Compound	System	Theory	Remark	Free-surface segregation energy from a substitutional site in bulk Ir (negative if bound) (solute at its most stable site on either fracture surface) [eV]
Th solute at the Σ7(321)[1̄11] STGB of fcc Ir	one solute atom per 0.83 nm²	DFT-r2SCAN	not checked against measurements	-5.44